Simulation summary

DFT (LDA) predicts that neutral O at an interstitial site in β-silicon nitride (supercell of 28 atoms) has a calculated largest gap near EF of 3.515 eV and a calculated energy gap between occupied and unoccupied states of 3.515 eV. In the lab, undoped Si3N4 (amorphous) shows a band gap of 5.0 eV (approximate value). PBE+D3(BJ) predicts that MoSTe [Cm] has a calculated largest gap near EF of 0.662 eV and a calculated energy gap between occupied and unoccupied states of 0.662 eV. PBE0@PBE gives AlB2N3 [Cm] a calculated largest gap near EF of 4.807 eV and a calculated energy gap between occupied and unoccupied states of 4.807 eV. DFT-r2SCAN predicts that a neutral vacant Si site (next to 3 N and 1 O) in BaSi6N8O [Imm2] (supercell of 32 atoms) has a calculated largest gap near EF of 3.405 eV and a calculated energy gap between occupied and unoccupied states of 0.000 eV.